Calculated properties

r2SCAN predicts that SrY4Rh5(110) (#123) (4.8 Å thick film) (remark: doubtful) has an electronic DOS in a window of about ±0.2 eV centered on the Fermi energy of 0.508 states/eV per atom.
rev-vdW-DF2 predicts that a neutral Si vacancy (V_Si) (site 5 of 5) in ordered Sn0.375Si0.625 (#6) (32-site supercell) has a calculated energy of the lowest unoccupied state relative to the highest occupied state of 0.000 eV.
PBEsol gives an Au dopant on an Ag site (Au_Ag) in delafossite AgAlO2 (#166) (site fraction 1/7) a substitution energy of 0.14 eV.
PBEsol predicts that Cd2Zn4S2Te3Se (#5) has a ΔEf of -0.38 eV/atom.
PBEsol gives Hf6AlAs2(10-10) (#189) (12.5 Å thick film) a calculated VBM–CBM gap of 0.00 eV.
PBEsol gives Li on a lattice site (Li_Ge) in diamond-cubic Ge (site fraction 1/32) an electronic DOS in a window of about ±0.4 eV centered on the Fermi energy of 0.203 states/eV per atom.
PET-OMat-S (machine-learned potential) predicts that the (100) surface of ScAgAs2 (P4/nmm) (9.6 Å film) has a surface energy per unit area of 1.00 J/m2.
r2SCAN+D4 gives MgAgCu2(100) (#119) (5.8 Å thick film) (remark: doubtful) a work function Φ of 4.19 eV.
HSE06 gives a neutral Al vacancy (V_Al) (site 2 of 2) in Ga4Al3P7 (#44) (28 atoms per supercell, pure elements as reference) (remark: doubtful: it includes the strain energy of another functional's geometry) a ΔEf of 5.66 eV.
rev-vdW-DF2 predicts that Hf3ZrS8 (Cm) has a ΔEf of -1.72 eV/atom.
DD-PBE0 gives a neutral Br vacancy (V_Br) (3-fold site) in ordered Cs0.6Li0.4Br (#44) (30-site supercell) a calculated width of the largest electronic gap close to EF of 3.847 eV, a calculated energy of the lowest unoccupied state relative to the highest occupied state of 2.077 eV, a total spin moment per cell of 1 μB and a largest local spin magnetic moment μ_spin of 0.020 μB.
r2SCAN predicts that Sr2YScAg2S2Se4 (#12) has a mean Y–neighbor distance (6 nearest neighbors) of 2.884 angstrom and a mean Sc–neighbor distance (6 nearest neighbors) of 2.779 angstrom.
HSE12s predicts that Cs2Ag2CrTe4 (#12) has a net magnetic moment μ of 0.28 μB/atom.
LDA predicts that ScAuSi(11-20) (#187) (4.2 Å thick film) has an electronic DOS in a window of about ±0.2 eV centered on the Fermi energy of 0.858 states/eV per atom.
HSE06+D3 predicts that a freestanding sheet of ordered Hf0.2Zr0.8Se2 (#12) (2-layer) has a calculated lowest direct band-gap energy E_dir of 1.188 eV.
HSE06 gives ScAuZnIn (#216) (remark: doubtful: it includes the strain energy of another functional's geometry) a ΔEf of -0.50 eV/atom.
r2SCAN predicts that La3Co3Bi (P63/m) has an a-axis lattice constant of 9.689 angstrom, a c of 4.394 angstrom, a calculated density of 7.461 g/cc, an average nearest-neighbour interatomic distance of 2.685 angstrom and a minimum nearest-neighbour distance of 2.287 angstrom.
EAM (force field) gives the (11-20) surface of TiCuAl2 (R-3m) (7.1 Å film) a surface energy per unit area of 1.33 J/m2.
PBEsol predicts that WCo8(001) (#139) (3.5 Å thick film) has an average nearest-neighbour interatomic distance of 2.324 angstrom, a slab thickness between the outermost nuclei of 1.610 angstrom and a minimum nearest-neighbour distance of 2.313 angstrom.
MVS gives VRuCoGa(110) (#99) (8.4 Å thick film) (remark: doubtful) a work function Φ of 4.78 eV.
PBEsol+DMFT gives MoAgCl6 (#148) a largest paramagnetic-state d-shell local moment at long times of 0.932 μB and a highest instantaneous on-site magnetic moment of the d electrons of 1.879 μB.
MS-B86bl gives FrPbCO3F (#187) a harmonic mean of the directional hole effective masses of 0.924 m_0.
PBEsol gives a slab model of the (100) surface of MgSnP (thickness t ≈ 9 Å (ordered-cell indices)) an a-axis lattice constant of 4.375 angstrom, a unit-cell edge length b of 8.147 angstrom, an average nearest-neighbour interatomic distance of 2.496 angstrom and a thickness between the outermost atoms of 6.867 angstrom.
optB88-vdW gives RuAlGa (#43) (remark: doubtful: it includes the strain energy of another functional's geometry) a ΔEf of -0.53 eV/atom.
PBEsol gives a W dopant on a Mn site (W_Mn) in B2 NiMn (#221) (12.5% W doping) an electronic DOS in a window of about ±0.4 eV centered on the Fermi energy of 1.060 states/eV per atom, a spin polarization around the Fermi energy of -30.35 %, a total spin moment per cell of 28.48 μB and a largest local spin magnetic moment μ_spin of 3.471 μB.
SCAN+rVV10 predicts that a Te dopant on a Sb site (Te_Sb) (site 4 of 4) in HgGa4Sb4Se (#8) (site fraction 1/12) (remark: doubtful: it includes the strain energy of another functional's geometry) has a substitution energy of 0.38 eV.
TM predicts that SrGaAlS4(101) (#125) (9.2 Å thick film) (remark: doubtful: it includes the strain energy of another functional's geometry) has a surface energy per unit area of 0.79 J/m2.
MVS gives ordered In0.25Al0.75N (#160) a calculated lowest direct band-gap energy E_dir of 2.024 eV.
LAK gives a neutral Ge-on-Si antisite defect (Ge_Si) (site 5 of 7) in GeSi7C7Sn (#8) (48-site supercell) an electronic DOS in a window of about ±0.4 eV centered on the Fermi energy of 0.072 states/eV per atom.
HLE17 gives the (100) surface of Fe4Pt2Pd3 (C2/m) (8.0 Å film) an electronic DOS in a window of about ±0.2 eV centered on the Fermi energy of 0.566 states/eV per atom, a spin polarization around the Fermi energy of -63.59 % and a largest local spin magnetic moment μ_spin of 3.212 μB.
TM predicts that ReFeP(010) (#62) (3.7 Å thick film) has a net magnetic moment μ of 0.84 μB/atom.
PET-MAD-S 1.6 (machine-learned potential) gives Au3CuIn (Pmmn) (remark: without LO-TO splitting) a highest-frequency Γ mode without LO–TO splitting of 190 cm^-1.